First-principles data

Compound, Symmetry, Theory, Heat of formation [eV/atom]
Mg1 Pd5 Se1, P4/mmm, DFT (r2SCAN), -0.4
LaAuO3, P21/m, DFT (r2SCAN), -2.1
Cu2 Pd5 Si1, Pbam, DFT (r2SCAN), -0.4
Nb1 Pt1 Ru2, P4/mmm, DFT (r2SCAN), -0.4
Al1 In1 Sc2, Pmmm, DFT (r2SCAN), -0.5
Mo2 V4 W5, C2/m, DFT (r2SCAN), -0.1
B1 Mn1 Zn1, Cmcm, DFT (r2SCAN), -0.2
Hf3Zr2Sb2, C2/m, DFT (r2SCAN), -0.5
As1 Sc2 Si1, Cmcm, DFT (r2SCAN), -1.2
KZrVF7, Pnna, r2SCAN+U, -3.6
Ba2 Si1 Zn2, C2/m, DFT (r2SCAN), -0.3
SrLaCuSe3, Pnma, r2SCAN+rVV10, -1.8